Compound	Symmetry	Theory	Volume [Å³ per atom]
GaInTe<sub>4</sub>Zn	I-4	r2SCAN+rVV10	32.0